When an O atom (bonded to 1 In and 2 Ga; 3.18 Å from the defect) at an O vacancy (charge 0; the missing O was bonded to 2 Ga and 1 Zn; nearest metals Zn at 1.4 Å, Ga at 1.7 Å, Ga at 2.8 Å, Ga at 3.6 Å and In at 3.7 Å) in InGaZnO4 (amorphous, low density, 5.24 g/cm³) is calculated with r²SCAN (remark: not checked against measurements; a learned potential made the glass; with the core hole its sign may differ), the initial-state chemical shift of the O 1s binding energy from its mean in the defect-free film is -0.07 eV and the O 1s binding energy shift in the initial-state approximation, relative to the same atom without the defect is -0.10 eV.